ωB97M-V//ωB97X-D3(BJ) predicts that gaseous In(CF3)2 (name: bis(trifluoromethyl)indium) has a r_rms (ionized orbital, vertical ionization) of 2.0 angstrom. ωB97M-V//ωB97X-D3(BJ) gives gaseous SiMe2(NEtMe) (name: (ethylmethylamido)dimethylsilicon) a r_rms (ionized orbital, vertical ionization) of 1.9 angstrom. ωB97M-V//ωB97X-D3(BJ) predicts that gaseous Al(NEtMe)2 (name: bis(ethylmethylamido)aluminium) has a r_rms (ionized orbital, vertical ionization) of 1.8 angstrom. ωB97M-V//ωB97X-D3(BJ) predicts that gaseous SnMe2F (name: fluorodimethyltin) has a r_rms (ionized orbital, vertical ionization) of 1.9 angstrom. ωB97M-V//ωB97X-D3(BJ) predicts that gaseous Ge(SiMe3)Cl3 (name: trichloro(trimethylsilyl)germane) has a r_rms (ionized orbital, vertical ionization) of 2.4 angstrom. ωB97M-V//ωB97X-D3(BJ) gives gaseous SiMe2(OSiMe3)2 (name: octamethyltrisiloxane) a r_rms (ionized orbital, vertical ionization) of 2.5 angstrom. ωB97M-V//ωB97X-D3(BJ) predicts that gaseous GeMe2(NH2) (name: amidodimethylgermanium) has a r_rms (ionized orbital, vertical ionization) of 1.9 angstrom. ωB97M-V//ωB97X-D3(BJ) predicts that gaseous BMeF (name: fluoro(methyl)boron) has a r_rms (ionized orbital, vertical ionization) of 1.4 angstrom. ωB97M-V//ωB97X-D3(BJ) gives gaseous Ga(GeH3)Cl2 (name: dichloro(germyl)gallium) a r_rms (ionized orbital, vertical ionization) of 2.3 angstrom. ωB97M-V//ωB97X-D3(BJ) predicts that gaseous SiEtF (name: ethylfluorosilicon) has a r_rms (ionized orbital, vertical ionization) of 1.7 angstrom. ωB97M-V//ωB97X-D3(BJ) predicts that gaseous AlMe2(PH3) (name: dimethyl(phosphine)aluminium) has a r_rms (ionized orbital, vertical ionization) of 2.0 angstrom. ωB97M-V//ωB97X-D3(BJ) gives gaseous SiF2(NMe2) (name: (dimethylamido)difluorosilicon) a r_rms (ionized orbital, vertical ionization) of 1.8 angstrom. ωB97M-V//ωB97X-D3(BJ) gives gaseous SnF(dmamp) (name: (1-dimethylamino-2-methyl-2-propoxo)fluorotin) a r_rms (ionized orbital, vertical ionization) of 2.1 angstrom. ωB97M-V//ωB97X-D3(BJ) predicts that gaseous AlMe(nBu) (name: butyl(methyl)aluminium) has a r_rms (ionized orbital, vertical ionization) of 1.9 angstrom. ωB97M-V//ωB97X-D3(BJ) predicts that gaseous In(SiCl3)Cl2 (name: dichloro(trichlorosilyl)indium) has a r_rms (ionized orbital, vertical ionization) of 2.6 angstrom. ωB97M-V//ωB97X-D3(BJ) predicts that gaseous SiMe2F (name: fluorodimethylsilicon) has a r_rms (ionized orbital, vertical ionization) of 1.7 angstrom. ωB97M-V//ωB97X-D3(BJ) gives gaseous Al(CF3)2 (name: bis(trifluoromethyl)aluminium) a r_rms (ionized orbital, vertical ionization) of 1.8 angstrom.